Calculated properties

ZnGaGeN3(110) surface [Pna21, No. 33] | DFT (r2SCAN) | surface energy: 1.74 J/m2
NaVN2(101) surface [I-42d, No. 122] | DFT (r2SCAN) | ionization potential: 3.81 eV
Mg3B4O [R-3m], spin-orbit: if heavy | r²SCAN with the coupling to phonons | Sommerfeld coefficient γ in r2SCAN, with any correction for spin-orbit coupling: 5.49 mJ/(mol K²)
VO2F (vanadium dioxide fluoride) [C2/m, No. 12] | r²SCAN+U+rVV10 | density: 3.45 g/cm³ | energy above competing phases: 11 meV/atom